monoclinic HfO₂, Ba substituting for Hf complexed with a F interstitial
functional: HSE06
remark: Ba_Hf–F_i can rearrange into a lower defect
net spin moment at charge 0: 1 μB
net spin moment at charge -1: 0 μB
net spin moment at charge -3: 0 μB